Crystal & Symmetry & Functional & Formation energy per atom [eV per atom] \\
\hline
scandium aluminum nitride (Sc$_{6}$Al$_{4}$N$_{3}$) & C2/m & DFT-r2SCAN & -1.18 \\
Hf$_{2}$BTe MAX phase & - & DFT-r2SCAN & -0.86 \\
Zr13Pd11Cu2Pb13 & P1 & DFT-r2SCAN & -0.55 \\
BiB3O6 & Pca21 & DFT-HSE06 & -2.20 \\
Ca$_{8}$Mn$_{15}$SiBP$_{15}$ & P1 & DFT-r2SCAN & -0.87 \\
intermetallic Pd$_{3}$BeAl$_{2}$ & Cmmm & DFT-PBEsol & -0.78 \\
chromium zirconium chloride (CrZr$_{6}$Cl$_{12}$) & R$\bar{3}$ & r2SCAN+rVV10 & -1.85 \\
RbBaTaNb$_{4}$O$_{9}$ & P4mm & DFT-r2SCAN & -2.70 \\